First-principles data

H/Ge(001)-(2×1), reaction SiH3CH3(g) + H* → SiH2CH3* + H2(g) (exchange with a surface group; the two bonds swap partners) at a surface Ge atom, lateral cell area of 2.56 nm² | r²SCAN+rVV10 (remark: not checked against measurements) | ΔE_ads before reaction (negative if bound): -0.25 eV | reaction energy ΔE, separated reactants → separated products: -0.34 eV | energy of the adsorbed products relative to the separated reactants, before desorption: -0.35 eV | E_des (product): 0.02 eV